First-principles data

Within PBE, the point defect Ti(Nb) in half-Heusler niobium iron antimonide (1 out of 8) is found to have a cell length a of 5.950 Å, a ⟨dNN⟩ (dopant site, 4-fold coordination) of 2.601 Å and a relative change in mean atomic volume of -0.159 %.
The point defect Ge(Si) in FeSi-type cobalt monosilicide (1 out of 16) was studied in PBEsol, where its cell length a equals 4.398 Å, its ⟨dNN⟩ (dopant site, 13-fold coordination) equals 2.550 Å and its relative change in mean atomic volume equals 0.795 %.
Within PBEsol, Hg4Te3Se (P-43m) is found to have a cell length a of 6.426 Å.
Within r2SCAN, the point defect In(Sn) (site 2 of 2) in SnGeSi3 (No. 160) (1 out of 6) is found to have a cell length a of 4.021 Å, a lattice constant c of 49.95 Å, a ⟨dNN⟩ (dopant site, 4-fold coordination) of 2.548 Å and a relative change in mean atomic volume of -0.267 %.